| compound | space group | theory | remark | energy difference ΔE with respect to the zincblende phase [meV/atom] |
|---|---|---|---|---|
| wurtzite BP | P6<sub>3</sub>mc, hexagonal | r²SCAN | doubtful: it includes the strain energy of another functional's geometry | 13.80 |